First-principles data

Calculations on (3-aminopropyl)triethoxysilane adsorbed on amorphous SiO2 with 2.1 OSiMe3 and 2.1 OH per nm² (adsorbed as the whole molecule, 0.69 per square nanometre) with r2SCAN+rVV10 (remark: distant slab atoms move, so it may depend on the cell's size; one small patch, and a learned potential made the glass; the surface is metastable, as it has a lower form) yield a deformation energy of the surface of 0.42 eV, a deformation energy of the adsorbate of 0.02 eV, an interaction energy of the deformed adsorbate and surface of -1.72 eV and a nonlocal dispersion term of the adsorption energy of -0.70 eV. With r2SCAN + Boltzmann transport with a constant mean free path, we obtain for LaZn5 (space group P6/mmm) (r2SCAN structure) (remark: this method missed its lab check) an ordinary weak-field Hall coefficient at 295 K (negative if electron-like) (field along a) of 0.766 ×10⁻¹⁰ m³/C, an ordinary weak-field Hall coefficient at 295 K (negative if electron-like) (field along c) of 6.27 ×10⁻¹⁰ m³/C and an ordinary weak-field Hall coefficient at 295 K (negative if electron-like) (averaged over directions) of 2.60 ×10⁻¹⁰ m³/C. Calculations on a neutral Si atom interacting with a neutral Kr atom in vacuum (lowest state found, impact parameter b = 0, vs. E_cm) with scalar-relativistic PBE0 (remark: not checked against measurements) yield a distance of closest approach (at 1000 eV) of 0.508 Å and a distance of closest approach (at 3000 eV) of 0.3316 Å. Calculations on H at the Σ3 (111)[1-10] symmetric tilt grain boundary in fcc Rh (substituting for Rh 0.4 Å from the boundary plane, one solute atom per 0.75 nm²) with DFT (r2SCAN) (remark: this method missed its lab check; the solute relaxes over 1 Å off that site) yield a segregation energy from an interstitial site in bulk Rh (negative if bound) of 1.21 eV. With r2SCAN+rVV10, we obtain for the reaction Hf(NMe2)4 → C8H23HfN4* + H* (by C-H scission; Hf(NMe2)4 = tetrakis(dimethylamido)hafnium) at a full inhibitor layer of benzotriazole (bound by benzotriazole → C6H5N3*; 1.9 per nm²), less one molecule per cell, on Ru (0001), bare (1.57 nm² surface unit cell) (remark: not checked against measurements) a transition-state energy (relative to the separated reactants) of -2.22 eV, an activation barrier (from the adsorbed state) of 0.39 eV, a shift of the transition-state energy by the inhibitor (inhibited less uninhibited surface, each at its best site) of 1.35 eV and a reaction energy (from the separated reactants to the adsorbed products) of -3.06 eV. With rev-vdW-DF2, we obtain for Mn_3 cluster on the clean AlN(10-10) surface (adsorbed without reacting with the surface) (remark: the same calculation in r2SCAN+rVV10 missed its lab check; the heaped form may be barely stable, or a saddle; the flat form isn't level) an energy of the heaped or upright form less the flat-lying form of 0.45 eV. Calculations on Ge substituting for As in zinc blende InAs (net charge -1 e) with DFT (r2SCAN) yield a distance from Ge to In (the 4 nearest In) of 2.59 Å. With rev-vdW-DF2//PBE0-D3(BJ), we obtain for the gas-phase reaction AlH2(EtCp) → AlH2(CH3) + cyclo[C(CH2)CHCHCHCH] (remark: the same calculation in ωB97M-V missed its lab check on main-group barriers; a bond opens before this saddle, over an unknown barrier) an activation enthalpy at 298 K (one step) of 169.9 kJ/mol. With rev-vdW-DF2//r2SCAN+rVV10, we obtain for the reaction Mo(CO)6 → Mo(CO)5* + CO* at a full inhibitor layer of 2,2,6,6-tetramethyl-3,5-heptanedione (enol) (bound by Hthd → C11H19O2* + ½ H2; 1.3 per nm²) on bare Mo(110) (1.54 nm² cell) (remark: not checked against measurements; from a constrained structure, not a true saddle; the top may be a constrained point on the way into the layer) a transition-state energy (relative to the separated reactants) of -0.17 eV and a shift of the transition-state energy by the inhibitor (inhibited less uninhibited surface, each at its best site) of 4.45 eV. Calculations on fcc Au Σ3 (55-1)/(117) [1-10] asymmetric tilt grain boundary with DFT (r2SCAN) (remark: not checked against measurements) yield a work of separation of 1.81 J/m². Calculations on H2 on β-Ga2O3(010) with a fluorinated surface of 2.9 terminal and 8.7 bridging F per nm² (adsorbed as the whole molecule, 0.73 per square nanometre) with ωB97M-V//r2SCAN+rVV10 (remark: not checked against measurements; the surface is metastable, as it has a lower form) yield an adsorption energy (negative if bound) of -0.23 eV. With DFT (r2SCAN), we obtain for an O atom (bonded to 2 In and 1 Zn; 2.83 Å from the defect) at interstitial H (charge -1; as H on metal; nearest metals Ga at 1.6 Å, In at 2.9 Å, Zn at 2.9 Å, In at 3.1 Å and Zn at 3.1 Å) in underdense amorphous InGaZnO4 of density 4.75 g/cm³ (remark: not checked against measurements; a learned potential made the glass; the structure isn't a minimum in HSE06; usually not the lowest form at this charge; includes a lasting rearrangement of the glass; without the cell's charged background, about 0.2 eV higher per unit of positive charge; with the core hole its sign may differ) an initial-state O 1s binding-energy shift (relative to its element's mean in the defect-free film) of -0.32 eV and an initial-state O 1s binding-energy shift (relative to the same atom without the defect) of 0.06 eV. With PBEsol ΔSCF on r2SCAN+rVV10 geometries, we obtain for a C atom (in C2CoNO3; bonded to O and Co) of reacted Co(CO)3(NO) (split into C2CoNO3 (on Al and Ru) and CO (on Ru)) on bare, unpassivated (110) RuAl (adsorption density 1.00 nm⁻²) (remark: its lab check passed, but had no case like this; other products may be lower) a core-level C 1s binding energy (from the Fermi level, calibrated to one measured line) of 285.80 eV. With RPBE//r2SCAN+rVV10, we obtain for the reaction O-H* + HfCl4 → O-HfCl3* + HCl (first ligand exchange) on α-phase Al2O3(0001) surface after hydroxylation, with an areal density of bridging OH of 15.3 nm⁻² (surface cell area 1.37 nm²) (remark: not checked against measurements; other bonds change too) a reaction energy (from the separated reactants to the separated products) of -0.48 eV, a reaction energy (from the separated reactants to the adsorbed products, before desorption) of -0.64 eV and a desorption energy of the gaseous product of 0.16 eV. Calculations on gaseous SnMe3(OCH2CF3) (name: trimethyl(2,2,2-trifluoroethoxo)tin) with ωB97M-V//ωB97X-D3(BJ) (remark: the ion is at best metastable) yield a root-mean-square radius of the extra electron's orbital in the relaxed anion of 2.2 Å. Calculations on the gas-phase reaction Ni(iPr-dad)2 → Ni(iPr-dad) + iPr-dad (iPr-dad: 1,4-diisopropyl-1,4-diazabutadiene) with a collision-limit estimate on ωB97M-V//PBE0-D3(BJ) with Lindemann falloff (remark: not checked against measurements; spin-contaminated; a ground state's spin is unsure; the products need a change of spin) yield a log10 of an upper bound on the rate constant in s⁻¹ (300 °C, in 100 Pa of N2) of -0.3.